Q: What does HSE give for Mg on Hf's site next to W on Hf's site in monoclinic HfO2 (P21/c) (charge -2, spin 1, about C1 symmetry, nucleus: Hf with 7 O at 2.06 to 2.25 Å, 3.41 Å from the atom with the most spin)?
A: The net spin on the atom (in its Voronoi cell) is 0.004 electrons and the net d spin on the atom (in its PAW sphere) is 0.003 electrons.

Task: estimate the HSE result for a Si–Si defect pair (Si_C–Si_C) in 4H-silicon carbide (P63mc, no. 186) (4H polytype, charge +1, spin 1/2, on the hexagonal site of C and the hexagonal site of C, about Cs symmetry, nucleus: Si with 4 C at 1.85 to 1.90 Å, 3.72 Å from the atom with the most spin, mean of 2 alike).
Answer: net spin on the atom (in its Voronoi cell) 0.005 electrons, net s spin on the atom (in its PAW sphere) 0.001 electrons, net p spin on the atom (in its PAW sphere) 0.002 electrons and net d spin on the atom (in its PAW sphere) 0.002 electrons